Simulation summary

Crystal & Space group & Case & Theory & Remark & ⁹¹Zr Fermi contact term A_iso [MHz] \\
\hline
monoclinic ZrO2 & P21/c & Cd on Zr's site, charge -1, spin 1/2, about C1 symmetry, nucleus: Zr with 7 O at 2.06 to 2.29 Å, 2.15 Å from the atom with the most spin & r2SCAN on HSE06 geometries & this charge is never the stable one; the isotropic part is numerically unsure by about 3 MHz; the isotropic part lacks core polarization; in a test radical the isotropic part was over 25% off the all-electron value & 9.67 \\
ZrHfO4 & Pc & W_Hf center, polar orthorhombic phase, Hf and Zr in alternate (001) planes, charge -1, spin 3/2, about C1 symmetry, nucleus: Zr with 7 O at 2.05 to 2.29 Å, 3.42 Å from the atom with the most spin & DD-PBE0 on HSE06 geometries & hardly checked against measurements for such a metal; the isotropic part is numerically unsure by about 3 MHz; the isotropic part lacks core polarization & -4.54 \\